DFT results

| Compound | Space group | Theory | Remark | Result |
|---|---|---|---|---|
| CrSbS2 | Pc, No. 7 | r²SCAN+rVV10 | - | resistivity times mean free path along worst axis 729 ×10⁻¹⁶ Ω m² |
| Rb2Co2PdS4 | C2/m, No. 12 | HSE06 | - | theoretical band gap 2.05 eV |
| Ba2PtSn3 | Pmm2 | r2SCAN | - | wavelength (dip in reflectance) 490 nm; reflectance (dip in reflectance) 42 % |
| Sr2ZnRhO6 | R-3, No. 148 | r2SCAN | - | electrons per atom (filled shells, Zn 3d) 9.9; band centre from the valence band top (filled shells, Zn 3d) -4.59 eV; electrons per atom (filled shells, Rh 4d) 6.5; band centre from the valence band top (filled shells, Rh 4d) -4.77 eV; electrons per atom (filled shells, O 2p) 5.1; band centre from the valence band top (filled shells, O 2p) -2.19 eV |
| Tb3Al2 | P42/mnm, No. 136 | r2SCAN | 4f levels left out | theoretical band gap 0.00 eV |
| ZnMn2SnO6 | R3, No. 146 | r²SCAN+U | - | elastic constant (C15) -5.2 GPa |
| La3Ni2Zn | P21/c, No. 14 | r2SCAN | - | nearest neighbours (Ni–Zn) 2.58 Å; nearest neighbours (La–Ni) 2.68 Å |
| Li6FeH8 | Fm-3m | r²SCAN shifted to the HSE06 gap | - | onset of direct absorption at 10 per μm 6.04 eV; direct absorption at 589 nm 0.00 per μm; efficiency of an ideal solar cell 0.5 μm thick by direct absorption 1.3 % |